Simulation summary

transition-state theory on r2SCAN+rVV10 predicts that the reaction Ge2H6(g) → Ge2H5* + H* (dissociative adsorption; Ge2H5 goes to the Ge atom and H to the Si atom) at neighbouring atoms of two dimers in one row (bare Si and bare Ge) on clean Si(001)-2x1 (2.36 nm² surface cell) (remark: this method missed its lab check on barriers) has a common logarithm of the barrier-crossing frequency per free site, in s⁻¹, from the gas at 1 Torr and 400 °C of 3.9, a common logarithm of the barrier-crossing frequency per free site, in s⁻¹, from the gas at 1 Torr and 600 °C of 3.2, a common logarithm of the barrier-crossing frequency per free site, in s⁻¹, from the gas at 1 Torr and 800 °C of 2.9, a common logarithm of the barrier-crossing frequency per free site, in s⁻¹, from the gas at 1 Torr and 1000 °C of 2.6, a base-10 logarithm of the rate constant (s⁻¹) at 400 °C, with the adsorbed state as the initial state of 10.1 and a base-10 logarithm of the rate constant (s⁻¹) at 600 °C, with the adsorbed state as the initial state of 10.4.
transition-state theory on ωB97M-V//r2SCAN+rVV10 predicts that the ligand transfer F* + BCl3 → Cl* + BFCl2, which hands Cl to a top In atom (originally bonded to 6 F) on InF3(01-12) (1.17 nm² cell) (remark: r2SCAN+rVV10 missed its lab check on barriers; a lower path may exist; the saddle may be that of another motion) has a log10 of the gas-surface reaction rate per open site in s⁻¹ at 1 Torr and 350 °C, gas phase as the initial state of 4.2, a base-10 logarithm of the forward rate constant in s⁻¹ at 150 °C, with the adsorbed state as the initial state of 11.7 and a base-10 logarithm of the forward rate constant in s⁻¹ at 250 °C, with the adsorbed state as the initial state of 12.0.
transition-state theory on r2SCAN+rVV10 predicts that the etch step (*O)3Si(NH2) + H2O(g) → (*O)2Si(NH2)(OH) + *OH (H2O breaking the Si-O back bond) on (101) surface of α-cristobalite SiO₂ with a single-silanol density of 4.9 nm⁻² (1.63 nm² surface cell) (remark: this method missed its lab check on barriers) has a log10 of the elementary-step rate per free surface site in s⁻¹ from the gas at p = 1 Torr and T = 25 °C of -16.6, a log10 of the elementary-step rate per free surface site in s⁻¹ from the gas at p = 1 Torr and T = 250 °C of -8.9, a log10 of the elementary-step rate per free surface site in s⁻¹ from the gas at p = 1 Torr and T = 600 °C of -4.6, a log10 of the forward rate constant (s⁻¹) at 25 °C, starting from the adsorbed reactant of -15.1, a log10 of the forward rate constant (s⁻¹) at 250 °C, starting from the adsorbed reactant of -3.6 and a log10 of the forward rate constant (s⁻¹) at 600 °C, starting from the adsorbed reactant of 2.6.
transition-state theory on rev-vdW-DF2//r2SCAN+rVV10 gives the etch step (*N)3Si(NH2) + H2O(g) → (*N)2Si(NH2)(OH) + *NH (H2O breaking the Si-N back bond) on amorphous Si3N4 with 4.3 NH2 and 4.3 NH per nm² (at the Si that starts bonded to N at 1.73, N at 1.73, N at 1.79 and N at 1.79 Å, whose 1.79 Å bond breaks, 1.16 nm² cell) (remark: r2SCAN+rVV10 missed its lab check on barriers; its edge-sharing tetrahedra may be unusually reactive; one patch of a glass that a learned potential made; one site of one small amorphous model; the surface is metastable, as it has a lower form) a log10 of the elementary-step rate per free surface site in s⁻¹ from the gas at p = 1 Torr and T = 25 °C of -1.8, a log10 of the elementary-step rate per free surface site in s⁻¹ from the gas at p = 1 Torr and T = 250 °C of -0.5, a log10 of the elementary-step rate per free surface site in s⁻¹ from the gas at p = 1 Torr and T = 600 °C of 0.2, a log10 of the forward rate constant (s⁻¹) at 25 °C, starting from the adsorbed reactant of -1.0, a log10 of the forward rate constant (s⁻¹) at 250 °C, starting from the adsorbed reactant of 4.6 and a log10 of the forward rate constant (s⁻¹) at 600 °C, starting from the adsorbed reactant of 7.5.
transition-state theory on rev-vdW-DF2//r2SCAN+rVV10 gives the etch step (*C)3Si(OH) + HF(g) → (*C)3SiF + H2O(g) (HF replacing OH) on OH-terminated 4H-SiC(0001) (one OH per surface Si atom) (0.98 nm² surface cell) (remark: r2SCAN+rVV10 missed its lab check on barriers; on the hexagonally stacked one of this polytype's two terraces) a log10 of the elementary-step rate per free surface site in s⁻¹ from the gas at p = 1 Torr and T = 25 °C of -16.1, a log10 of the elementary-step rate per free surface site in s⁻¹ from the gas at p = 1 Torr and T = 250 °C of -8.4, a log10 of the elementary-step rate per free surface site in s⁻¹ from the gas at p = 1 Torr and T = 600 °C of -4.3, a log10 of the forward rate constant (s⁻¹) at 25 °C, starting from the adsorbed reactant of -13.5, a log10 of the forward rate constant (s⁻¹) at 250 °C, starting from the adsorbed reactant of -2.5 and a log10 of the forward rate constant (s⁻¹) at 600 °C, starting from the adsorbed reactant of 3.3.
transition-state theory on RPBE//r2SCAN+rVV10 gives the etch step (*Si)2(*SiH)SiF + H2O(g) → (*Si)(*SiH)SiF(OH) + *SiH (H2O breaking the Si-Si back bond) on (2×1)-reconstructed Si(100) carrying one H on every dimer atom (1.18 nm² surface cell) (remark: r2SCAN+rVV10 missed its lab check on barriers) a log10 of the gas-surface reaction rate per open site in s⁻¹ at 1 Torr and 25 °C, gas phase as the initial state of -22.9, a log10 of the gas-surface reaction rate per open site in s⁻¹ at 1 Torr and 250 °C, gas phase as the initial state of -12.1 and a log10 of the gas-surface reaction rate per open site in s⁻¹ at 1 Torr and 600 °C, gas phase as the initial state of -6.2.
transition-state theory on HSE06-D3(BJ)//r2SCAN+rVV10 gives the reaction SiH4(g) → SiH3* + H* (dissociative adsorption) at the two atoms of one dimer (bare Ge and bare Ge) on otherwise H-covered Ge(001)-2×1 (2.56 nm² cell) (remark: r2SCAN+rVV10 missed its lab check on barriers) a common logarithm of the barrier-crossing frequency per free site, in s⁻¹, from the gas at 1 Torr and 300 °C of 1.3, a common logarithm of the barrier-crossing frequency per free site, in s⁻¹, from the gas at 1 Torr and 400 °C of 1.6, a common logarithm of the barrier-crossing frequency per free site, in s⁻¹, from the gas at 1 Torr and 500 °C of 1.9, a base-10 logarithm of the rate constant (s⁻¹) at 300 °C, with the adsorbed state as the initial state of 7.0, a base-10 logarithm of the rate constant (s⁻¹) at 400 °C, with the adsorbed state as the initial state of 7.8 and a base-10 logarithm of the rate constant (s⁻¹) at 500 °C, with the adsorbed state as the initial state of 8.4.
transition-state theory on r2SCAN+rVV10 gives the reaction N-AlMe2* + NH3 → N-AlMe(NH2)* + CH4 (co-reactant's ligand exchange; following N-H* + AlMe3 → N-AlMe2* + CH4; the grafted Al is bonded to one N and one NH2 of the surface) on AlN(10-10), with one NH2 on each top Al and one H on each top N (0.93 nm² cell) (remark: this method missed its lab check on barriers; a higher saddle may lie on the way) a common logarithm of the barrier-crossing frequency per free site, in s⁻¹, from the gas at 1 Torr and 100 °C of -12.5, a common logarithm of the barrier-crossing frequency per free site, in s⁻¹, from the gas at 1 Torr and 200 °C of -9.2, a common logarithm of the barrier-crossing frequency per free site, in s⁻¹, from the gas at 1 Torr and 300 °C of -7.0, a common logarithm of the barrier-crossing frequency per free site, in s⁻¹, from the gas at 1 Torr and 400 °C of -5.5, a base-10 logarithm of the rate constant (s⁻¹) at 100 °C, with the adsorbed state as the initial state of -7.1 and a base-10 logarithm of the rate constant (s⁻¹) at 200 °C, with the adsorbed state as the initial state of -2.9.
transition-state theory on RPBE//r2SCAN+rVV10 gives the reaction O-Ga(NMe2)2* + H2O → O-Ga(NMe2)(OH)* + HNMe2 (co-reactant's ligand exchange; following O-H* + Ga(NMe2)3 → O-Ga(NMe2)2* + HNMe2; the grafted Ga is bonded to one O and one OH of the surface) on amorphous InGaZnO4 with 6.9 OH per nm² (1.16 nm² cell) (remark: r2SCAN+rVV10 missed its lab check on barriers; a higher saddle may lie on the way; a lower path may exist; one patch of a glass that a learned potential made) a common logarithm of the barrier-crossing frequency per free site, in s⁻¹, from the gas at 1 Torr and 100 °C of -1.8, a common logarithm of the barrier-crossing frequency per free site, in s⁻¹, from the gas at 1 Torr and 200 °C of -0.9, a common logarithm of the barrier-crossing frequency per free site, in s⁻¹, from the gas at 1 Torr and 300 °C of -0.2, a common logarithm of the barrier-crossing frequency per free site, in s⁻¹, from the gas at 1 Torr and 400 °C of 0.2 and a base-10 logarithm of the rate constant (s⁻¹) at 100 °C, with the adsorbed state as the initial state of 6.5.